{"compound": "Mo3VSe4Te4", "space_group": "Pm", "method": "r2SCAN+rVV10", "formation enthalpy [eV/atom]": -0.5}
{"compound": "Mn5CuGa4", "space_group": "P4/mmm, tetragonal", "method": "PET-OMat-S (machine-learned potential)", "formation enthalpy [eV/atom]": 0.0}